According to r²SCAN, SrAl2As2O7 (R32) has a F_vib(50 K) of 74 meV per atom, a F_vib(100 K) of 72 meV per atom, a F_vib(200 K) of 62 meV per atom, a F_vib(298 K) of 45 meV per atom, a F_vib(600 K) of -42 meV per atom and a F_vib(1000 K) of -212 meV per atom.
At the r²SCAN level, calcium ferrite-type In2SrO4 shows a F_vib(50 K) of 55 meV per atom, a F_vib(100 K) of 53 meV per atom, a F_vib(200 K) of 43 meV per atom, a F_vib(298 K) of 24 meV per atom, a F_vib(600 K) of -72 meV per atom and a F_vib(1000 K) of -257 meV per atom.
According to r2SCAN+rVV10, BeCs2Te2 (Ibam) has a F_vib(50 K) of 22 meV per atom, a F_vib(100 K) of 13 meV per atom, a F_vib(200 K) of -19 meV per atom, a F_vib(298 K) of -62 meV per atom, a F_vib(600 K) of -236 meV per atom and a F_vib(1000 K) of -526 meV per atom.
According to r²SCAN, K2CaSi2O5(CO3) (P6322) has a F_vib(50 K) of 88 meV per atom, a F_vib(100 K) of 86 meV per atom, a F_vib(200 K) of 76 meV per atom, a F_vib(298 K) of 59 meV per atom, a F_vib(600 K) of -24 meV per atom and a F_vib(1000 K) of -187 meV per atom.